A Ba-for-Cs substitution (BaCs) in orthorhombic Cs2Li2HfSe4 (No. 21) (site fraction 1/8) was studied in HISS, where its calculated maximum gap around the Fermi energy equals 3.035 eV, its calculated HOMO-LUMO gap equals 0.600 eV, its total spin moment m_s of the cell equals 1 μ_B and its highest spin magnetic moment among all atomic sites equals 0.173 μ_B.
Within optB88-vdW, orthorhombic W3ReSe4Te4 (No. 44) (remark: doubtful: it includes the strain energy of another functional's geometry) is found to have a ΔH_f of -0.21 eV/atom.